HISS run on monoclinic HfO2 (P2_1/c), Br_O center, O site with 3 Hf ligands, mean bond length 2.08 Å, net spin moment 0 μB when the charge is +1 and 1 μB when it is 0 (remark: the host also self-traps holes; such values missed their lab check) finished: PL band width W(0 K) for hole capture by the 0 state = 0.54 eV
HISS run on 4H-SiC (P6_3mc), Pd_Si center, at a hexagonal (h) Si lattice site, total spin moment 3 μB in the -1 charge state and 2 μB in the -2 charge state (remark: such values missed their lab check) finished: 0 K emission peak width (FWHM) for capture of a CBM electron by the -1 charge state = 0.36 eV, PL band width W(0 K) for hole capture by the -2 state = 0.35 eV